Simulation summary

| compound | space group | case | functional | remark | result |
|---|---|---|---|---|---|
| beta-Ga₂O₃ | - | Ti(Ga) defect, octahedral Ga site, +1 charge state, free-carrier scattering neglected, defect concentration 1×10²⁰ cm⁻³ | PBEsol (partly with r2SCAN force constants) + T-matrix and Boltzmann transport | the same calculation in r2SCAN missed its lab check on dopants that give free carriers; the defect's scattering is probably a little low; the change in the bonds probably reaches beyond the atoms calculated | average phonon-defect scattering rate at 1.5 THz 0.39 ns⁻¹; average phonon-defect scattering rate at 2 THz 1.8 ns⁻¹; average phonon-defect scattering rate at 3 THz 10 ns⁻¹; average phonon-defect scattering rate at 4 THz 29 ns⁻¹; average phonon-defect scattering rate at 6 THz 32 ns⁻¹ |
| 4H-SiC | P6₃mc | In(C) defect, 4H, C(h) site, charge state +1, 2 unpaired electrons, free-carrier scattering neglected, defect concentration 1×10²⁰ cm⁻³ | r2SCAN + T-matrix and Boltzmann transport | this method missed its lab check on dopants that give free carriers; the defect's scattering is probably a little low; leaves out scattering by the defect's spin or reorientation | average phonon-defect scattering rate at 2 THz 3.8 ns⁻¹; average phonon-defect scattering rate at 3 THz 550 ns⁻¹; average phonon-defect scattering rate at 4 THz 190 ns⁻¹; average phonon-defect scattering rate at 6 THz 160 ns⁻¹; average phonon-defect scattering rate at 8 THz 210 ns⁻¹; average phonon-defect scattering rate at 12 THz 150 ns⁻¹ |